Simulation summary

Q: What does DFT-r2SCAN give for Zr<sub>4</sub>BTe<sub>4</sub> (C2/m)?
A: The lattice constant a is 13.59 Å, the lattice constant b is 3.825 Å and the lattice constant c is 10.01 Å.

Task: estimate the PET-OMAD-S+D3(BJ) (machine-learned potential) result for a neutral Se vacancy (site 1 of 5) in InGa5Se5S (Cm) (36-atom cell, from the pure elements).
Answer: formation energy 2.8 eV

Q: What does DFT-PBEsol give for HgZn<sub>2</sub>SSe<sub>2</sub> (P3m1)?
A: The calculated gap between filled and empty levels is 0.026 eV.

Task: estimate the MS-PBEl result for Mg2Ga (P31m).
Answer: density of states within about 0.4 eV of the Fermi level 0.337 states/eV per atom

Task: estimate the HISS result for the (110) surface of Pb3Sn3SeTe5 (P2/m) (11.6 Å film).
Answer: ionization energy 4.7 eV

Q: What does r²SCAN+SOC give for the (100) surface of AgCu<sub>9</sub> intermetallic (Cmmm) (7.3 Å thick film)?
A: The work function is 4.5 eV.

Task: estimate the r²SCAN+rVV10 result for the neutral v<sub>O</sub> defect (site 8 of 12) in V<sub>5</sub>O<sub>12</sub> (vanadium oxide) (P1) (34-site supercell).
Answer: net spin moment of the cell 4 μB and largest spin moment on one atom 0.754 μB

Q: What does AM05 give for the Pt<sub>Ni</sub> defect (next to 4 Fe, 4 Mn and 4 Ni) in Mn<sub>2</sub>Fe<sub>2</sub>Ni<sub>3</sub> intermetallic (I4mm) (dopant: Pt, 16.7%) (remark: doubtful)?
A: The density of states within about 0.4 eV of the Fermi level is 1.233 states/eV per atom, the spin polarisation near the Fermi level is 8.96 %, the net spin moment of the cell is 10.05 μB and the largest spin moment on one atom is 2.495 μB.

Q: What does DFT (LDA) give for the (010) surface of Sc<sub>7</sub>Co<sub>2</sub>Se<sub>2</sub> (scandium cobalt selenide) (Imm2) (13.8 Å thick film)?
A: The density of states within about 0.2 eV of the Fermi level is 1.018 states/eV per atom.

Task: estimate the r²SCANh result for the Nb<sub>Se</sub> defect in MgSeO<sub>4</sub> (I-4) (site fraction 1/8).
Answer: calculated widest gap near the Fermi level 4.860 eV, calculated gap between filled and empty levels 0.000 eV, net spin moment of the cell 1 μB and largest spin moment on one atom 0.249 μB

Task: estimate the DFT-PBEsol result for the Cr<sub>Nb</sub> defect in Nb<sub>2</sub>GaC MAX phase (P6<sub>3</sub>/mmc) (site fraction 1/16).
Answer: density of states within about 0.4 eV of the Fermi level 0.437 states/eV per atom

Task: estimate the rVV10 result for a nanosheet of GaSe<sub>2</sub> (gallium selenide) (P-1) (1-layer).
Answer: hole mass (harmonic mean over directions) 1.898 m_e